DFT results

With GW (G0W0 from PBE), we obtain for InGa2N3 [I-4m2] a calculated band gap of 1.45 eV.

With PBE, we obtain for a two-dimensional crystal of CaH2O2 (+1.5% equibiaxial in-plane strain) an ionization energy of 4.92 eV.

Calculations on GaAl2As3 [I-4m2] ((001) biaxial strain, ε = -1%) with PBEsol yield a calculated band gap of 1.11 eV.

Calculations on ZnGeN2 [R3m] with LDA yield a B0 of 172 GPa.